First-principles data

## SnBr2 (C2/m)
vdW-DF-cx results
volume per atom: 30.9 Å³/atom

## stannite-type copper zinc germanium sulfide
GGA-PBEsol results
lowest optical phonon frequency at Γ (imaginary shown as negative): 80.18 cm^-1

## Na₃Ag₃Sb₂ (R3̄m, no. 166), ε_[0001] = +1%, uniaxial
DFT-LDA results
volume per atom: 23.9 Å³/atom

## Sc₂Zr₂Cu (I4/mmm, no. 139), at the lattice parameters of Sc₂Zr₂Ag
TM results
density of states within about 0.2 eV of the Fermi energy: 1.452 states/eV per atom

## Fe3PdB2 (Fmm2)
GGA-PBEsol results
density of states within about 0.2 eV of the Fermi energy: 0.602 states/eV per atom
spin polarisation in the vicinity of the Fermi level: -19.07 %
largest single-site spin moment (m_max): 2.183 μB

## YLi₅F₈ (I4̄m2, no. 119)
r2SCAN+SOC results
CBM effective mass: 0.75 m0

## MnBeGeSiAs₄ (I4̄, no. 82)
r2SCAN meta-GGA results
density: 4.537 g/cm3
mean nearest-neighbour distance: 2.349 Å
lattice parameter along the a axis: 5.548 Å
unit-cell parameter c: 11.04 Å
average distance between Be and its 4 nearest neighbours: 2.298 Å
average distance between Mn and its 4 nearest neighbours: 2.489 Å

## strontium hexafluorotitanate (R3̄m, no. 166)
HSE06+BSE results
binding energy of the first direct exciton: 2.924 eV
E_opt (first bright exciton): 4.477 eV
n(589 nm) with excitonic effects: 1.663